Simulation summary

| Compound | System | Functional | Remark | ΔBE(F 1s) vs. F bonded to B in BF₃(g) [eV] |
|---|---|---|---|---|
| clean m-HfO₂(-111) | F atom (bonded to B) of intact adsorbed BF3, coverage 0.76 per nm² | HSE06 ΔSCF on r2SCAN+rVV10 geometries | not checked against measurements | -3.56 |